Simulation summary

Zr5Ni6Sn5 (I-4m2), (105) surface, no spin | DFT-r2SCAN | surface energy: 1.8 J/m2